Q: What does MACE-MPA-0+D3(BJ) (machine-learned potential) give for GaAl3O6 (space group R32) (R32 order with 38% unlike pairs)?
A: The ΔE vs. R3 order is 1.842 meV atom⁻¹.